DFT results

Compound; Symmetry; measured; Theory; Result
magnesium sulfite; P2₁/c; -; r2SCAN; "electron effective mass along a direction 3° from [100] 2.4 mₑ; electron effective mass along [010] 5.3 mₑ; electron effective mass along a direction 3° from the reciprocal axis c* 12 mₑ"
LiGdO₂; Pnma; -; r2SCAN; "electron effective mass along [010] 0.86 mₑ; electron effective mass along c 1.9 mₑ; me*[100] 9.9 mₑ"
K₅IrO₆; C2/m; -; r2SCAN; "effective mass mn* for electrons 4° away from the c axis 16 mₑ; electron effective mass along [010] 32 mₑ"
Ra2MnF6; P-3m1; -; r2SCAN+U; "ab-plane effective electron mass 0.39 mₑ; electron effective mass along c 0.45 mₑ"
zinc sulfide; P3m1; ZnS (wurtzite, P63mc): electron mass = 0.28 m_e (in the basal plane), electron mass = 0.28 m_e (along c); r2SCAN; "ab-plane effective electron mass 0.21 mₑ; electron effective mass along c 0.26 mₑ"
Cs₃AgCa₂F₉; C2/m; -; r2SCAN; CB effective mass me* at 14° from the a* direction 29 mₑ
CsTbS₂; R-3m; -; r2SCAN+rVV10; "ab-plane effective electron mass 0.44 mₑ; electron effective mass along c 0.57 mₑ"
RbNa₂LiCl₄; Cmcm; -; r2SCAN+rVV10; "electron effective mass along [010] 0.43 mₑ; me*[100] 0.43 mₑ; electron effective mass along c 0.44 mₑ"
K2Mn(SO4)2·2H2O; P-1; -; r2SCAN+U; "electron effective mass along a direction 23° from [01−1] 0.51 mₑ; electron effective mass along a direction 22° from [1−1−1] 0.52 mₑ; electron effective mass along a direction 12° from [110] 0.57 mₑ"
SrSnSe₃; Pnma; -; r2SCAN+rVV10; "electron effective mass along [010] 0.27 mₑ; electron effective mass along c 0.81 mₑ; me*[100] 1.0 mₑ"
Cs₃HSe; Pmmn; -; r2SCAN+rVV10; "electron effective mass along [010] 0.79 mₑ; me*[100] 0.97 mₑ; electron effective mass along c 1.4 mₑ"
Sc2Te3; Immm; -; r2SCAN+rVV10; "me*[100] 0.23 mₑ; electron effective mass along c 0.45 mₑ; electron effective mass along [010] 1.0 mₑ"
NaAgCrCl₆; C2; -; r2SCAN+U; electron effective mass along [010] 5.6 mₑ
TlHgCoCl₅; C2/c; -; r2SCAN+U+rVV10; "effective mass mn* for electrons 2° away from the c axis 0.99 mₑ; electron effective mass along [010] 3.2 mₑ; CB effective mass me* at 2° from the a* direction 7.6 mₑ"
Al₄Pu₄O₁₁; Pm; -; r2SCAN; "electron effective mass along [010] 6.4 mₑ; effective mass mn* for electrons 13° away from the c axis 10 mₑ; CB effective mass me* at 13° from the a* direction 12 mₑ"
BaMn3(CO3)4; R32; -; r2SCAN+U; "ab-plane effective electron mass 1.6 mₑ; electron effective mass along c 4.1 mₑ"